DFT results

We ran PET-MAD-S 1.6+D3(BJ) (machine-learned potential) on HHgCl₃ in P1̄ (pressurized to 3 GPa) (remark: without LO-TO splitting) and found that its highest Γ-point phonon frequency is 2502 1/cm.